DFT results

compound	symmetry	case	method	remark	surface energy [J/m²]
Fe4IrAl5	P4/mmm	(110) surface, 6.1 Å film	HISS	doubtful: it includes the strain energy of another functional's geometry	1.1
GaAgMg₂Ba	I4mm, tetragonal	(100) surface, t_film = 7.0 Å	GGA-PBEsol	-	0.8
SrNiAgGe	P4/nmm	(100) surface, 7.9 Å film	vdW-DF3-opt2	doubtful: it includes the strain energy of another functional's geometry	0.8
GaCsBr₄	Pnma, orthorhombic	(001) surface, t_film = 10.0 Å	AM05	-	0.0